- zinc blende Al0.83Sc0.17N doped with 8.33% Lu on the cation sites, zero stress, one Al36Sc8Lu4N48 special quasirandom structure (SQS): PBEsol (remark: not checked against measurements) energy difference from the wurtzite phase, E − E_wurtzite 86.0 meV per formula unit
- gadolinium-doped GaN, hexagonal BN-like polymorph with planarity enforced, 8.33% cation-site doping, zero stress, one Ga44Gd4N48 special quasirandom structure (SQS): r²SCAN (remark: not checked against measurements) energy difference from the wurtzite phase, E − E_wurtzite 428.6 meV per formula unit